When SrNbF7 (P21/m) (at 300 K) is calculated with DFT (r2SCAN), the lattice contribution to the thermal conductivity parallel to a is 1.2 W/mK, the κ_L along b is 1.2 W/mK and the κ_L along c is 1.2 W/mK.